diamond-cubic Ge (Fd-3m), Al on Ge's site next to N on Ge's site, at the measured lattice, charge -1, spin 1/2, about Cs symmetry, nucleus: N with 1 Al at 1.90 Å and 2 Ge at 1.94 to 1.95 Å, part of the defect, 2.87 Å from the atom with the most spin; PBEsol on HSE06 geometries (remark: this charge is never the stable one); ¹⁴N isotropic hyperfine coupling constant: 44.9 MHz; axial part b of the ¹⁴N hyperfine interaction (A∥ = a_iso + 2b): 3.82 MHz; Voronoi spin population of the atom: 0.107 electrons
shorted Hf0.5Zr0.5O2-based FeCAP (Pca21 phase, (111) orientation) with Rh(111) electrodes, 6 cation planes thick, ordered alloy, fcc Rh strained to fit the film, abrupt single-domain model, polarization counted from cubic fluorite, with 1/2 F added for each outermost cation at its top interface, polarized toward the top interface; r2SCAN+rVV10 (remark: not checked against measurements; rough, as the potential in the film isn't linear; the film became distorted at an interface); top-interface n-type SBH change from its stoichiometric value: 0.35 eV
a-Al2O3 on a-InGaZnO4, added O atom (bonded to 1 Ga at 1.88 Å and 2 In at 2.15 to 2.16 Å; 6.4 Å into the amorphous InGaZnO4 from the interface) at interstitial O (charge -2; 6.4 Å into the amorphous InGaZnO4 from the interface) in a stack; PBEsol ΔSCF on HSE06 geometries (remark: atoms' shifts narrowly missed their lab check; one small model of the interface; includes a wider rearrangement of the stack); O 1s core-electron binding energy shift (ΔCEBE), zeroed at the interior average of the amorphous InGaZnO4 film without the defect: -1.19 eV; initial-state part of ΔEB(O 1s) w.r.t. the mean EB of interior sites in amorphous InGaZnO4 with the defect absent: -1.27 eV; ΔBE(O 1s), final-state component, w.r.t. avg. BE inside defect-free a-InGaZnO4: 0.08 eV
monoclinic zirconium(IV) oxide, substitutional Os impurity at the Zr site, charge +1, spin 3/2, about C1 symmetry, nucleus: Os with 6 O at 1.90 to 2.04 Å, part of the defect and with the most spin; r2SCAN on HSE06 geometries; Voronoi spin population of the atom: 2.023 electrons